Relaxed structures from a DFT study of the reaction O-Sn(OMe)3* + H2O → O-Sn(OH)(OMe)2* + MeOH (co-reactant's ligand exchange; following O-H* + Sn(OMe)4 → O-Sn(OMe)3* + MeOH; the grafted Sn is bonded to two O of the surface) on hydroxylated bixbyite In2O3(111), with 3.4 bridging OH per nm²

They can include metastable forms and reference structures, such as a clean host or a free molecule. Learned potentials proposed many of the starting structures, and made any amorphous part.

A slab (C2H18In48O81Sn), relaxed in r2SCAN+rVV10 with the first 49 atoms held:
150
Lattice="14.3236 0 0 -7.1618 12.4046 0 0 0 27.5" pbc="T T F"
H 4.276 0.312 6.001
H 11.913 3.546 6
H 5.291 8.563 6
H 0.086 6.326 6.257
H -1.729 9.163 6.256
H 1.632 9.319 6.257
O 4.125 0.157 6.938
O 12.12 3.493 6.937
O 5.232 8.755 6.94
O -0.043 6.332 7.211
O 1.694 9.202 7.21
O -1.659 9.272 7.21
O 3.449 5.996 7.622
O -3.696 6.416 7.621
O 0.241 12.394 7.621
O 8.838 3.029 7.812
O 5.363 3.233 7.812
O 7.277 6.14 7.812
O 10.528 0.13 7.859
O 2.008 3.218 7.858
O 8.942 9.052 7.859
In -1.904 5.331 8.169
In 3.492 8.091 8.17
In -1.595 11.385 8.169
In 3.666 1.933 8.328
In 7.031 1.986 8.265
In 10.812 2.209 8.328
In 9.084 5.096 8.264
In 5.364 5.319 8.264
In 7 8.26 8.328
In -0.003 8.269 8.389
In 1.7 5.216 8.525
In -3.497 8.32 8.525
In 1.79 11.269 8.525
In 0.347 2.245 8.673
In -5.394 10.978 8.673
In 5.04 11.583 8.672
O 1.87 0.644 8.817
O 12.826 1.298 8.816
O 6.782 10.46 8.818
O -0.257 4.351 9.133
O 3.517 10.007 9.134
O -3.268 10.448 9.133
O 5.279 0.783 9.196
O 11.002 4.181 9.196
O 5.198 7.437 9.195
O -1.653 7.294 9.305
O 1.667 7.327 9.305
O -0.021 10.185 9.306
O 7.335 2.223 10.344
O 5.453 4.943 10.323
O 8.725 5.17 10.343
O 3.467 2.35 10.513
O 7.451 8.203 10.515
O 10.541 1.834 10.566
O 1.939 4.888 10.679
O -3.899 8.276 10.684
O 1.965 11.655 10.723
O 0.291 2.028 10.84
O -5.55 11.137 10.83
O 5.26 11.643 10.847
In 2.052 0.867 11.162
In 5.391 1.31 11.184
In 12.549 1.345 11.159
In 10.495 4.021 11.224
In 5.565 7.069 11.207
In 6.897 10.174 11.171
In -0.001 4.15 11.301
In -3.577 10.335 11.309
In 3.582 10.32 11.314
In 7.161 4.112 11.375
In 1.781 6.927 11.449
In 8.906 6.974 11.449
In 0.27 10.482 11.439
In 3.81 4.228 11.452
In -2.062 7.391 11.453
In 8.768 1.19 11.564
O -0.291 6.263 11.761
O 1.866 9.033 11.779
O -1.585 9.541 11.785
O -3.256 12.391 11.947
O -1.921 3.382 11.95
O 5.194 9.034 11.962
O 6.862 0.054 12.087
O 10.843 5.912 12.117
O 3.756 6.428 12.124
O 5.568 3.055 12.357
O 8.881 3.251 12.442
O 6.998 6.017 12.363
O 12.651 0.935 13.297
O 1.629 0.966 13.28
O 7.243 10.453 13.267
O 9.041 7.494 13.432
O 0.295 3.995 13.464
O 3.288 4.078 13.453
O -3.876 10.184 13.457
O 3.577 10.645 13.489
O 9.048 0.758 13.697
O 1.482 6.998 13.796
O -1.865 7.625 13.776
In -0.348 6.057 13.949
In 2.097 9.08 13.948
O 0.37 10.263 13.912
In -1.795 9.675 13.966
In -1.596 3.087 14.106
In -3.74 12.335 14.105
In 7.092 0.073 14.207
In 5.39 9.4 14.153
In 7.177 12.364 14.229
In 3.482 6.063 14.329
In 10.644 6.346 14.309
In 10.943 0.145 14.364
In 5.133 3.195 14.427
In 7.266 6.292 14.434
In 8.756 9.289 14.447
In 1.863 2.925 14.479
In 8.842 2.985 14.566
O 6.894 2.107 14.819
O -1.997 5.081 14.764
O 3.777 8.141 14.765
O -1.868 11.594 14.797
O 8.935 5.092 14.865
O 5.443 5.244 14.877
O 3.628 1.83 15.035
O 10.926 2.379 14.963
O 6.937 8.267 15.036
O 0.06 1.92 15.326
O 5.745 11.208 15.352
O -5.429 11.394 15.377
O 2.167 4.796 15.691
O -4.072 8.141 15.667
H 5.197 11.5 16.115
H -0.358 2.118 16.201
H -5.423 11.521 16.332
O 10.862 0.029 16.443
H 2.323 4.782 16.639
H -4.195 8.009 16.612
O 9.064 2.726 16.743
Sn 10.892 1.89 17.034
O 12.693 2.791 17.087
H 7.797 4.143 17.533
H 7.195 2.468 17.581
C 8.078 3.099 17.701
H -1.888 4.734 17.779
C -1.347 3.816 18.033
H -0.276 4.033 17.991
H 8.479 2.991 18.709
O 10.756 1.855 19.015
H -1.609 3.503 19.046
H 10.298 1.058 19.299

A slab (C2H18In48O81Sn), relaxed in r2SCAN+rVV10 with the first 49 atoms held:
150
Lattice="14.3236 0 0 -7.1618 12.4046 0 0 0 27.5" pbc="T T F"
H 4.276 0.312 6.001
H 11.913 3.546 6
H 5.291 8.563 6
H 0.086 6.326 6.257
H -1.729 9.163 6.256
H 1.632 9.319 6.257
O 4.125 0.157 6.938
O 12.12 3.493 6.937
O 5.232 8.755 6.94
O -0.043 6.332 7.211
O 1.694 9.202 7.21
O -1.659 9.272 7.21
O 3.449 5.996 7.622
O -3.696 6.416 7.621
O 0.241 12.394 7.621
O 8.838 3.029 7.812
O 5.363 3.233 7.812
O 7.277 6.14 7.812
O 10.528 0.13 7.859
O 2.008 3.218 7.858
O 8.942 9.052 7.859
In -1.904 5.331 8.169
In 3.492 8.091 8.17
In -1.595 11.385 8.169
In 3.666 1.933 8.328
In 7.031 1.986 8.265
In 10.812 2.209 8.328
In 9.084 5.096 8.264
In 5.364 5.319 8.264
In 7 8.26 8.328
In -0.003 8.269 8.389
In 1.7 5.216 8.525
In -3.497 8.32 8.525
In 1.79 11.269 8.525
In 0.347 2.245 8.673
In -5.394 10.978 8.673
In 5.04 11.583 8.672
O 1.87 0.644 8.817
O 12.826 1.298 8.816
O 6.782 10.46 8.818
O -0.257 4.351 9.133
O 3.517 10.007 9.134
O -3.268 10.448 9.133
O 5.279 0.783 9.196
O 11.002 4.181 9.196
O 5.198 7.437 9.195
O -1.653 7.294 9.305
O 1.667 7.327 9.305
O -0.021 10.185 9.306
O 7.334 2.224 10.344
O 5.453 4.943 10.323
O 8.725 5.17 10.342
O 3.466 2.35 10.513
O 7.451 8.203 10.514
O 10.54 1.834 10.566
O 1.939 4.888 10.678
O -3.899 8.276 10.684
O 1.965 11.655 10.724
O 0.291 2.028 10.84
O -5.55 11.137 10.83
O 5.26 11.643 10.847
In 2.052 0.867 11.162
In 5.39 1.311 11.184
In 12.549 1.345 11.158
In 10.494 4.021 11.224
In 5.565 7.069 11.207
In 6.898 10.173 11.171
In -0.001 4.15 11.301
In -3.577 10.335 11.309
In 3.583 10.32 11.314
In 7.161 4.112 11.375
In 1.781 6.927 11.449
In 8.907 6.975 11.449
In 0.27 10.482 11.438
In 3.81 4.228 11.452
In -2.062 7.391 11.452
In 8.767 1.19 11.563
O -0.291 6.263 11.761
O 1.866 9.033 11.779
O -1.585 9.541 11.784
O -3.257 12.392 11.947
O -1.922 3.382 11.95
O 5.194 9.034 11.962
O 6.86 0.054 12.086
O 10.843 5.912 12.116
O 3.756 6.427 12.123
O 5.568 3.055 12.358
O 8.881 3.251 12.443
O 6.998 6.018 12.363
O 12.65 0.934 13.297
O 1.628 0.965 13.281
O 7.245 10.452 13.265
O 9.042 7.495 13.432
O 0.295 3.995 13.463
O 3.287 4.077 13.452
O -3.875 10.184 13.456
O 3.578 10.645 13.489
O 9.045 0.758 13.696
O 1.482 6.998 13.796
O -1.865 7.624 13.777
In -0.347 6.055 13.949
In 2.097 9.08 13.948
O 0.37 10.263 13.911
In -1.795 9.674 13.965
In -1.597 3.086 14.104
In -3.74 12.334 14.105
In 7.09 0.073 14.205
In 5.391 9.401 14.153
In 7.177 12.362 14.23
In 3.482 6.063 14.329
In 10.645 6.346 14.309
In 10.94 0.148 14.357
In 5.132 3.195 14.427
In 7.266 6.293 14.434
In 8.756 9.289 14.447
In 1.862 2.925 14.479
In 8.84 2.988 14.568
O 6.894 2.107 14.82
O -1.997 5.079 14.764
O 3.777 8.141 14.764
O -1.869 11.593 14.797
O 8.935 5.094 14.864
O 5.443 5.245 14.876
O 3.628 1.83 15.035
O 10.923 2.377 14.962
O 6.938 8.267 15.035
O 0.056 1.921 15.326
O 5.757 11.201 15.357
O -5.427 11.393 15.376
O 2.167 4.797 15.689
O -4.07 8.142 15.666
H 5.196 11.502 16.107
H -0.36 2.119 16.201
H -5.42 11.518 16.331
O 10.874 0.023 16.437
H 2.315 4.786 16.639
H -4.192 8.012 16.61
O 9.071 2.739 16.748
Sn 10.889 1.884 17.032
O 12.689 2.786 17.091
H 7.179 2.427 17.511
H 7.798 4.091 17.638
C 8.064 3.034 17.714
H -1.826 4.76 17.704
C -1.363 3.822 18.028
H -0.281 3.974 18.071
H 8.44 2.824 18.715
O 10.718 1.809 19.01
H -1.721 3.558 19.026
H 10.486 0.913 19.275

A slab (C2H18In48O81Sn), relaxed in r2SCAN+rVV10 with the first 49 atoms held:
150
Lattice="14.3236 0 0 -7.1618 12.4046 0 0 0 27.5" pbc="T T F"
H 4.276 0.312 6.001
H 11.913 3.546 6
H 5.291 8.563 6
H 0.086 6.326 6.257
H -1.729 9.163 6.256
H 1.632 9.319 6.257
O 4.125 0.157 6.938
O 12.12 3.493 6.937
O 5.232 8.755 6.94
O -0.043 6.332 7.211
O 1.694 9.202 7.21
O -1.659 9.272 7.21
O 3.449 5.996 7.622
O -3.696 6.416 7.621
O 0.241 12.394 7.621
O 8.838 3.029 7.812
O 5.363 3.233 7.812
O 7.277 6.14 7.812
O 10.528 0.13 7.859
O 2.008 3.218 7.858
O 8.942 9.052 7.859
In -1.904 5.331 8.169
In 3.492 8.091 8.17
In -1.595 11.385 8.169
In 3.666 1.933 8.328
In 7.031 1.986 8.265
In 10.812 2.209 8.328
In 9.084 5.096 8.264
In 5.364 5.319 8.264
In 7 8.26 8.328
In -0.003 8.269 8.389
In 1.7 5.216 8.525
In -3.497 8.32 8.525
In 1.79 11.269 8.525
In 0.347 2.245 8.673
In -5.394 10.978 8.673
In 5.04 11.583 8.672
O 1.87 0.644 8.817
O 12.826 1.298 8.816
O 6.782 10.46 8.818
O -0.257 4.351 9.133
O 3.517 10.007 9.134
O -3.268 10.448 9.133
O 5.279 0.783 9.196
O 11.002 4.181 9.196
O 5.198 7.437 9.195
O -1.653 7.294 9.305
O 1.667 7.327 9.305
O -0.021 10.185 9.306
O 7.333 2.224 10.344
O 5.453 4.942 10.324
O 8.726 5.17 10.343
O 3.466 2.35 10.514
O 7.452 8.204 10.514
O 10.538 1.834 10.564
O 1.941 4.888 10.677
O -3.898 8.275 10.684
O 1.965 11.656 10.725
O 0.29 2.027 10.839
O -5.549 11.138 10.83
O 5.26 11.643 10.846
In 2.051 0.868 11.163
In 5.39 1.311 11.185
In 12.547 1.345 11.153
In 10.491 4.022 11.223
In 5.565 7.069 11.207
In 6.898 10.174 11.172
In 0.001 4.151 11.297
In -3.577 10.335 11.31
In 3.582 10.319 11.313
In 7.161 4.112 11.378
In 1.782 6.928 11.449
In 0.27 10.482 11.44
In 3.81 4.227 11.454
In 8.907 6.975 11.451
In -2.06 7.39 11.453
In 8.767 1.191 11.565
O -0.29 6.263 11.761
O 1.866 9.033 11.779
O -1.585 9.541 11.786
O -1.923 3.382 11.943
O -3.258 12.392 11.949
O 5.194 9.034 11.962
O 6.862 0.056 12.09
O 10.847 5.911 12.118
O 3.756 6.427 12.123
O 5.569 3.053 12.361
O 8.88 3.248 12.445
O 6.999 6.019 12.363
O 12.64 0.936 13.293
O 1.623 0.968 13.283
O 7.243 10.457 13.265
O 9.045 7.496 13.432
O 0.296 3.994 13.454
O 3.286 4.077 13.454
O -3.876 10.185 13.457
O 3.576 10.646 13.486
O 9.047 0.769 13.705
O 1.484 6.999 13.794
O -1.861 7.621 13.779
In -0.342 6.052 13.949
In 2.097 9.082 13.948
O 0.37 10.265 13.911
In -1.796 9.672 13.968
In -1.599 3.083 14.088
In -3.743 12.335 14.107
In 7.089 0.073 14.209
In 5.391 9.401 14.153
In 7.172 12.368 14.232
In 3.483 6.064 14.328
In 10.649 6.344 14.309
In 10.94 0.146 14.358
In 5.129 3.194 14.43
In 7.269 6.291 14.435
In 8.756 9.29 14.446
In 1.856 2.926 14.481
In 8.834 2.987 14.576
O 6.89 2.104 14.834
O -1.987 5.073 14.775
O 8.943 5.09 14.843
O 3.778 8.142 14.764
O -1.87 11.592 14.797
O 5.443 5.245 14.871
O 3.621 1.831 15.037
O 10.933 2.4 14.997
O 6.939 8.266 15.032
O 0.029 1.936 15.322
O 5.753 11.203 15.355
O -5.431 11.396 15.377
O 2.156 4.8 15.683
O -4.067 8.142 15.664
H 5.191 11.498 16.107
H -0.389 2.094 16.211
H -5.422 11.52 16.333
O 10.857 0.001 16.429
H 2.279 4.8 16.636
H -4.188 8.01 16.609
O 9.056 2.75 16.761
Sn 10.856 1.853 17.046
O 12.734 2.578 17.249
H 8.36 2.529 17.386
H -1.544 4.645 17.47
C -1.356 3.734 18.048
H -0.311 3.729 18.371
H -1.991 3.735 18.939
O 10.452 1.828 18.987
H 11.336 0.009 19.529
C 11.293 1.063 19.83
H 12.319 1.452 19.855
H 10.889 1.111 20.845
